With optB86b-vdW on r²SCAN geometries, we obtain for an In substitutional on Al in Al₂Au in No. 225 (chemical potentials bounded by the elemental phases or spontaneous vacancy formation, competing compounds not considered) (remark: not checked against measurements) a solution energy of In under Au-rich conditions, relative to bulk In of 0.05 eV and a solution energy of In under Al-rich conditions, relative to bulk In of 0.71 eV.

Calculations on gold interstitial in amorphous Pd₈₀Si₂₀ (geometry-optimized from the largest cavities, site average) with RPBE on r²SCAN geometries (remark: not checked against measurements; a learned potential made the glass) yield an E_sol (ref. bulk Au) of 0.74 eV.

With r2SCAN meta-GGA, we obtain for a Zn substitutional on Ti in Ti₂N in No. 136 (remark: not checked against measurements) a Zn impurity formation energy, referenced to bulk Zn and bulk Ti of 3.21 eV.

With r2SCAN meta-GGA, we obtain for Mg on Ti's site in TiAlN2 in I41/amd (an ordered alloy) (remark: not checked against measurements) a Mg impurity formation energy, referenced to bulk Mg and bulk Ti of 0.85 eV.

Calculations on a La substitutional on Al in AlOs in No. 221 with r2SCAN meta-GGA (remark: not checked against measurements) yield a La impurity formation energy, referenced to bulk La and bulk Al of 4.10 eV.

Calculations on a Na substitutional on Mo in AlMo₃ in No. 223 with r2SCAN meta-GGA (remark: not checked against measurements) yield a Na impurity formation energy, referenced to bulk Na and bulk Mo of 3.89 eV.

Calculations on an interstitial Nb atom in Mo₃Si in No. 223 with optB86b-vdW on r²SCAN geometries (remark: not checked against measurements; it pushes an atom of Mo off its site) yield a solution energy of Nb relative to bulk Nb of 6.99 eV.

Calculations on a Si substitutional on Ru in Al₃Ru₂ in No. 139 with RPBE on r²SCAN geometries (remark: not checked against measurements; may not be converged with the cell's size) yield a Si impurity formation energy, referenced to bulk Si and bulk Ru of 2.03 eV.

Calculations on an V atom inserted into amorphous Ta₄₀W₃₅Si₂₅ (geometry-optimized from the largest cavities, site average) with r2SCAN meta-GGA (remark: not checked against measurements; a learned potential made the glass; the glass settled further at some sites) yield an E_sol (ref. bulk V) of 0.53 eV.

Calculations on an interstitial N atom in WSi₂ in No. 139 (most favorable position, N surrounded by 2 Si and 2 W atoms, supplied by NH₃ decomposition with H₂ evolution) with PBEsol on rescaled r²SCAN geometries (remark: not checked against measurements) yield a dissolution energy neglecting zero-point vibrations of 3.94 eV and a ΔE_sol (with r2SCAN ZPE correction) of 3.55 eV.

With r2SCAN meta-GGA, we obtain for a K substitutional on Ti in Ti₂CN in No. 141 (ordered alloy) (remark: not checked against measurements) a K impurity formation energy, referenced to bulk K and bulk Ti of 8.92 eV.

Calculations on a Zr substitutional on Mo in Mo₂N in No. 141 with PBEsol on r²SCAN geometries (remark: not checked against measurements; the host's order may not be its lowest; the perfect host can distort, which makes this less sure; may not be converged with the cell's size) yield a Zr impurity formation energy, referenced to bulk Zr and bulk Mo of -1.88 eV.

Calculations on a Sb substitutional on Ir in IrSi in No. 62 with PBEsol on r²SCAN geometries (remark: not checked against measurements) yield a Sb impurity formation energy, referenced to bulk Sb and bulk Ir of 3.17 eV.

Calculations on a single W interstitial in a-C:H with 36% H content (+2 charge state, Fermi level at the middle of the gap, averaged over supercells using the most stable site in each) with r²SCAN+rVV10 on r²SCAN geometries (remark: not checked against measurements; the glass is a bond-switching model; an electronic state is unsure; the glass settled further in some cells) yield an E_sol (ref. bulk W) of 6.37 eV and an E_sol (ref. free W atom) of -1.98 eV.

With PBEsol on r²SCAN geometries, we obtain for an extra Rh atom in amorphous Hf2Si2O5N2 (charge -1, Fermi level at mid-gap, mean over cells' lowest sites) (remark: not checked against measurements; a learned potential made the glass) an E_sol (ref. bulk Rh) of 2.18 eV and an E_sol (ref. free Rh atom) of -4.49 eV.

With r²SCAN+rVV10 on rescaled r²SCAN geometries, we obtain for an interstitial Br atom in AlTi in No. 123 (ground-state site, Br next to 2 Al and 4 Ti, Al displaced from lattice positions, reference Br₂(g)) (remark: not checked against measurements; run without spin, though r2SCAN would give the crystal moments) a dissolution energy neglecting zero-point vibrations of 3.76 eV and a ΔE_sol (with r2SCAN ZPE correction) of 3.80 eV.